compound, case, theory, remark, quadrupole coupling C_Q of ⁶⁷Zn [MHz]
amorphous InGaZnO4 (cooled at 270 K/ps), "Zn atom (bonded to 4 O; 3.45 Å from the defect) at an O vacancy (charge 0; the missing O was bonded to 1 In, 1 Ga and 1 Zn; nearest metals Ga at 1.6 Å, In at 2.4 Å, Zn at 2.5 Å, Zn at 2.8 Å and In at 3.0 Å)", HSE06 on r2SCAN geometries, "such values missed their lab check; a learned potential made the glass; it may ionize in a larger cell; the sign means little, as η is near 1", -27.0